Simulation summary

With PET-OMat-S+D3(BJ) (machine-learned potential), we obtain for the neutral point defect Zr$_\text{Ba}$ in cubic barium zirconium oxide (40-atom supercell, referenced to the pure elements) a formation enthalpy of 3.39 eV.

Calculations on the point defect N$_\text{O}$ (site 2 of 3) in θ-aluminum(III) oxide (C2/m, monoclinic) (16.7% N-doped) with TASK yield a calculated largest gap near E$_F$ of 3.701 eV and a calculated energy gap between occupied and unoccupied states of 1.487 eV. Measurements on undoped Al2O3 (θ, C2/m) find a band gap of 7.4 eV.

Calculations on the (11$\bar{2}$0) surface plane of In$_3$P$_2$As (P3m1, trigonal) (t$_{film}$ = 6.3 Å) with HSE06@PBE yield a CBM depth below vacuum of 4.31 eV.

Calculations on Ga$_4$AlP$_2$As$_3$ (R3m, rhombohedral) with LDA yield a unit cell dimension a of 3.914 angstrom, a c lattice constant of 47.89 angstrom, a ρ$_{calc}$ of 4.645 g/cm³, an average nearest-neighbor distance ⟨d$_{NN}$⟩ of 2.383 angstrom and a closest atom–atom distance of 2.345 angstrom.

Calculations on the (010) surface plane of Bi$_2$Sb$_2$S$_3$Te$_3$ (Cm, monoclinic) (t$_{film}$ = 6.2 Å) with PBE (remark: doubtful: it includes the strain energy of another functional's geometry) yield a surface energy σ of 0.37 J m⁻².

With LDA, we obtain for a freestanding sheet of GeSb$_2$Te$_4$ (GST-124) (R3m, rhombohedral) (thickness 1 layer) (remark: doubtful) a CBM depth below vacuum of 4.91 eV.

With PBEsol, we obtain for Cs$_2$LiGaH$_6$ (P$\bar{3}$m1, trigonal) a cell volume per atom of 15.3 Å3/atom.

Calculations on InGaNAs (P3m1) with LDA yield a N(E) within ~0.2 eV of E$_F$ of 0.309 states/eV per atom and a ⟨v$_F$⟩ of 3.385 10⁵ m/s.